First-principles data

Compound  Symmetry  Case  Theory  Remark  Result
Ge7S3SeTe3  P1, no. 1  neutral S self-interstitial, 70 atoms per supercell  HSE06 hybrid DFT  -  computed gap between filled and empty levels 0.089 eV
Au4Ag  I4/mmm, no. 139  -  r2SCAN meta-GGA  doubtful: the k-mesh, or the interpolation on it, may be too coarse  lattice constant a 2.890 Å; lattice constant c 20.90 Å
ordered Ba0.5Sr0.5O  P-6m2, no. 187  -  MACE-MPA-0 (machine-learned potential)  -  energy of formation -2.7 eV per atom
NbW2S3Te3  Cm  sheet, 1 layer  rVV10  -  energy of formation -0.4 eV per atom
Nb2CrMn  Fm-3m, no. 225  (110) surface plane, 6.5 Å thick  DFT-LDA  doubtful: it includes the strain energy of another functional's geometry  surface energy 3.2 J/m²
La2PtPd  R-3m  -  HSE06 hybrid DFT  -  density of states within about 0.2 eV of the Fermi level 0.491 states/eV per atom; mean Fermi velocity 5.738 10⁵ m/s
Tl5F3Br2  C2/m  (010) surface, 6.4 Å film  HSE06 hybrid DFT  doubtful: it includes the strain energy of another functional's geometry  surface energy 0.1 J/m²
MgZrRhIn  F-43m, no. 216  Ta-for-Zr substitution, 1 of 16 replaced  DFT (PBEsol)  doubtful  substitution energy 1.4 eV
Ti6CoSe2  P-62m, no. 189  -  HSE06 hybrid DFT  -  computed band gap 0.0 eV
Ti4MnCu  P4/mmm, no. 123  Zr-for-Ti substitution (13-fold site), 1 of 16 replaced  optPBE-vdW  -  density of states within about 0.4 eV of the Fermi level 1.302 states/eV per atom
ilmenite CoMnO3  -  Fe-for-Mn substitution, 1 of 8 replaced  r2SCAN meta-GGA  -  net spin moment of the cell 1 μB
CaSc2Pd2  P4/mbm, no. 127  (100) surface plane, 11.7 Å thick  HISS  doubtful  density of states within about 0.2 eV of the Fermi level 0.601 states/eV per atom
In4Ga2Te3Se3  P3m1, no. 156  -  r²SCAN+D3(BJ)  -  computed widest gap near the Fermi level 0.685 eV; computed gap between filled and empty levels 0.685 eV
Cu3AsS4  P-43m  Pt substituting for Cu, 1 in 12  r2SCAN meta-GGA  -  density of states within about 0.4 eV of the Fermi level 0.335 states/eV per atom
Ca2SiS4  Fddd, no. 70  (010) surface plane, 11.9 Å thick  PBEsol+D3(BJ)-ATM  -  surface energy 0.9 J/m²
WMoSeTe3  -  neutral Te vacancy (site 1 of 3) in a sheet, 36-atom cell  WC  doubtful  ionization potential 5.1 eV